First-principles data

| Compound | Case | Method | Ionisation energy [eV] |
|---|---|---|---|
| monoclinic wolframite NbScO<sub>4</sub> | (010) slab | DFT-r2SCAN | 7.33 |